{"compound": "amorphous ternary oxide containing gallium and zinc in a mole ratio of 1 to 2", "system": "Zn atom (bonded to 4 O; to 5 O without the defect; 3.76 Å from the defect) at an O vacancy holding one H (charge -1; as H on metal; the missing O was bonded to 1 Ga and 3 Zn; nearest metals Zn at 1.3 Å, Ga at 1.7 Å, Zn at 2.0 Å, Zn at 2.1 Å and Zn at 3.2 Å)", "method": "DFT-r2SCAN", "remark": "not checked against measurements; a learned potential made the glass; it may ionize in a larger cell; metals trap two of the electrons, and in HSE06 such forms are almost never as stable as charge +1; without the cell's charged background, about 0.2 eV higher per unit of positive charge; with the core hole its sign may differ", "initial-state Zn 1s binding-energy shift (relative to its element's mean in the defect-free film) [eV]": -0.03, "initial-state Zn 1s binding-energy shift (relative to the same atom without the defect) [eV]": -0.03}
{"compound": "OH-terminated anatase TiO2(001) (4.7 terminal OH nm⁻²)", "system": "surface Ti atom (bonded to 5 O, and to O of the adsorbate; 1.6 Å below the adsorbate-free surface's top heavy atom) beside intact adsorbed MeCHO, adsorbate coverage of 0.78 per nm²", "method": "HSE06 ΔSCF on r2SCAN+rVV10 geometries", "remark": "the real surface's full reconstruction is left out; its calibration, in a metal, may not carry over; at best metastable, as a reacted form is lower; less sure for a transition metal in a compound", "core-level Ti 2p3/2 binding energy (from the vacuum level of the adsorbate-free surface, calibrated to one measured line) [eV]": 463.74}
{"compound": "gaseous TiF4(OH2)", "system": "name: aquatetrafluorotitanium", "method": "G0W0@ωB97X-D3(BJ)//ωB97X-D3(BJ)", "remark": "not checked against measurements", "binding energy of occupied level 7 (counted from the highest, with levels of like energy grouped) [eV]": 16.4, "binding energy of occupied level 8 (counted from the highest, with levels of like energy grouped) [eV]": 17.4, "binding energy of occupied level 9 (counted from the highest, with levels of like energy grouped) [eV]": 20.9, "binding energy of occupied level 10 (counted from the highest, with levels of like energy grouped) [eV]": 34.4, "binding energy of occupied level 11 (counted from the highest, with levels of like energy grouped) [eV]": 36.0}
{"compound": "Si(100)-(2×1) surface with every surface dimer terminated by one Cl per atom", "system": "etch step (*Si)SiCl3 + Br(g) → *Si• + SiBrCl3(g) (Br• breaking the last Si-Si back bond; once the site has reacted with 2 Cl2), cell area 1.18 nm²", "method": "r2SCAN+rVV10", "remark": "not checked against measurements; includes the strain of a crowded layer; its electronic state is in doubt; without the halogen atom's spin-orbit coupling", "reaction energy (from the separated reactants to the adsorbed products, before desorption) [eV]": -4.18}
{"compound": "SiH3OCH(CH3)2 on (131)-oriented C54 TiSi2 with a mixed Si/Ti terminating layer (crystal axes chosen so that a < b < c)", "method": "r2SCAN+rVV10//rev-vdW-DF2", "remark": "the same calculation in rev-vdW-DF2 missed its lab check on binding energies; some starts fell apart, so it may be short-lived", "harmonic free energy of adsorption at 10 Pa (200 °C) [eV]": -0.64, "harmonic free energy of adsorption at 10 Pa (300 °C) [eV]": -0.36, "harmonic free energy of adsorption at 10 Pa (400 °C) [eV]": -0.08}
{"compound": "3C-silicon carbide", "space_group": "F-43m, #216", "system": "scandium on the silicon site, 3C polytype, charge 0, spin 1/2, about C3v symmetry, nucleus: Si with 4 C at 1.84 to 1.90 Å, 3.86 Å from the atom with the most spin, mean of 6 alike", "method": "DFT-HSE06", "remark": "the isotropic part lacks core polarization", "principal ²⁹Si hyperfine value (smallest in size) [MHz]": 0.45, "principal ²⁹Si hyperfine value (middle in size) [MHz]": 1.11, "principal ²⁹Si hyperfine value (largest in size) [MHz]": 1.20}
{"compound": "HNMe2 adsorbed on hydroxylated monoclinic ZrO2(001), with 7.5 bridging OH per nm²", "system": "associative (non-dissociative) adsorption at 0.93 nm⁻²", "method": "r2SCAN+rVV10", "remark": "not checked against measurements", "adsorption energy (negative if bound) [eV]": -1.14}
{"compound": "bilayer of a-Al2O3 on top of a-InGa3Zn2O8", "system": "O atom (bonded to 3 Al at 1.74 to 1.99 Å; 2.5 Å from the defect's centre; 5.3 Å into the amorphous Al2O3 from the interface) at an O vacancy (charge +2; 5.2 Å into the amorphous Al2O3 from the interface) in a stack", "method": "HSE06 ΔSCF", "remark": "atoms' shifts narrowly missed their lab check; one small model of the interface", "core-level O 1s binding-energy shift (relative to the mean line inside the amorphous Al2O3 without the defect) [eV]": 0.33}
{"compound": "interstitial H in amorphous In2O3", "method": "DD-PBE0", "remark": "a learned potential made the glass; not checked against measurements; in r2SCAN it would probably ionise first at some sites; a larger cell would probably lower r2SCAN's barrier at some sites", "standard deviation over sites of the lowest single-hop barrier (charge -1, H moves among the metals) [eV]": 0.35}
{"compound": "Al(CH3)3 adsorbed on Al-terminated θ-CuAl2(001) precovered with 3.8 (Cp) per nm²", "system": "A = 1.83 nm²", "method": "rev-vdW-DF2", "remark": "the surface itself rearranges; the search may have missed a lower arrangement of the layer", "net Bader charge on the adsorbate [e]": -0.01, "work function change on adsorption [eV]": 0.38, "highest harmonic wavenumber of the adsorbate [cm-1]": 2996}
{"compound": "boron nitride (BN)", "space_group": "F-43m, #216", "system": "B primary knock-on atom (PKA), 184-atom simulation box at 0 K, individual trajectory at recoil energy 74 eV, 4 bonded N neighbours, impulse along [0.34 0.92 -1] at 49° to the direction towards one of them, B atom 2.5 Å forward along the recoil axis and 0.6 Å off it", "method": "r2SCAN molecular dynamics", "kinetic energy of the struck atom (at 2.17 fs) [eV]": 67.30, "kinetic energy of the struck atom (at 3.13 fs) [eV]": 63.20, "kinetic energy of the struck atom (at 4.45 fs) [eV]": 55.56, "kinetic energy of the struck atom (at 6.97 fs) [eV]": 37.17, "kinetic energy of the struck atom (at 10 fs) [eV]": 34.94, "kinetic energy of the struck atom (at 15.13 fs) [eV]": 1.96}
{"compound": "adsorbed CH3N(CH)CH3 on the Al-terminated ZrAl3(110) slab in the D0₂₃ structure", "method": "optB88-vdW//rev-vdW-DF2", "remark": "the same calculation in rev-vdW-DF2 missed its lab check", "formation energy (against CH4(g), NH3(g) and H2(g)) [eV]": 2.60}
{"compound": "single Cr adatom at an A step (with a square microfacet) of Ag(111)", "method": "transition-state theory on r2SCAN+rVV10", "remark": "this method missed its lab check on barriers", "rate per path of hopping along the step's foot (25 °C) [s⁻¹]": 1.7e+08, "rate per path of hopping along the step's foot (100 °C) [s⁻¹]": 1.2e+09, "rate per path of hopping along the step's foot (250 °C) [s⁻¹]": 1.2e+10, "rate per path of hopping along the step's foot (400 °C) [s⁻¹]": 4.1e+10}
{"compound": "Ge•(Si₂Ge) dangling bond near the relaxed Si0.75Ge0.25(001)/SiO2 boundary", "system": "0.9 Å into the Si0.75Ge0.25 from interface 1, total charge 0, reaction: Ge• + HF → Ge-F + H", "method": "r2SCAN+rVV10", "remark": "one path at one site in one model; the released atom ends up bonded, not free; the products have a lower arrangement; not checked against measurements", "reverse barrier [eV]": 0.85, "reaction energy (final less initial state) [eV]": 0.40}
{"compound": "the gas-phase protolysis MoCp2Cl2 + CH3OH → Mo(CH3O)CpCl2 + CpH", "method": "r2SCAN-D4//ωB97X-D3(BJ)", "remark": "the same calculation in ωB97M-V missed its lab check on transition metals' reaction enthalpies", "reaction enthalpy at 298 K [kJ/mol]": 32.9}
{"compound": "amorphous 3:2:1 indium-gallium-zinc oxide", "system": "Ga atom (neighbours O at 1.83, 1.91, 1.94 and 2.23 Å; H at 1.63 Å; nearest metal In at 2.84 Å; 1.63 Å from the defect) at an O vacancy holding one H (charge -1; as H on metal; the missing O was bonded to 2 In, 1 Ga and 1 Zn; nearest metals Ga at 1.9 Å, Zn at 2.1 Å, In at 2.2 Å, In at 2.4 Å and In at 3.6 Å)", "method": "DFT-r2SCAN", "remark": "such values missed their lab check; a learned potential made the glass; it may ionize in a larger cell; metals trap two of the electrons, and in HSE06 such forms are almost never as stable as charge +1", "quadrupole coupling C_Q of ⁷¹Ga [MHz]": -24.1, "field-gradient asymmetry η": 0.63}